arsenopyrite-type RuSbTe by HSE -> calculated direct band gap 1.27 eV; vs measured: band gap 0.5 eV (thermal gap, from data above 500 K, resistivity vs temperature)
ZnIn2SnO6 in Ibca by HSE -> calculated direct band gap 2.60 eV, calculated E_gap with SO coupling 2.60 eV
ordered Ge0.5Si0.5O2 in No. 82 by HSE -> calculated direct band gap 6.87 eV
ordered AgIn0.5Al0.5Se2 in No. 82 by HSE06+D3 -> calculated direct band gap 1.70 eV, calculated E_gap with SO coupling 1.64 eV, crystallographic density Dx 5.53 g/cm^3, ΔE vs. competing phases 0 meV/atom
Na3AlP2 in Ibam by r²SCAN -> calculated direct band gap 2.17 eV
Hg2TeO5 in No. 15 by HSE -> calculated direct band gap 0.82 eV, calculated E_gap with SO coupling 0.80 eV
TbGa3(BO3)4 in No. 155 by HSE (remark: 4f levels left out) -> calculated direct band gap 6.98 eV, calculated E_gap with SO coupling 6.70 eV
Ba3Ga4O9 in P-1 by HSE -> calculated direct band gap 4.76 eV, crystallographic density Dx 5.15 g/cm^3, ΔE vs. competing phases -30 meV/atom